Formula	Space group	Theory	Result
Cu1 Ga5 Se8	P-42m	an optimally tuned hybrid (PBE-based)	optimally tuned αSR 32.1 %; Wannier function spread (tuning orbital) 2.35 Å²
Be1 Cd1 Te2	I-42d	HSE06	calculated direct band gap 2.72 eV; calculated energy gap including spin-orbit interaction 2.42 eV